Calculated properties

compound, symmetry, theory, lowest zone-center optical phonon frequency (negative if imaginary) [cm-1]
Co2Ni2Pt, #12, SevenNet-0 (machine-learned potential), 125.0